r2SCAN+rVV10 gives rs-Al0.67Sc0.33N with 2.08 cation% In (relaxed lattice parameters and positions (zero stress), one Al31Sc16InN48 SQS, no configurational averaging) (remark: not checked against measurements) an a-axis lattice parameter of 4.228 Å.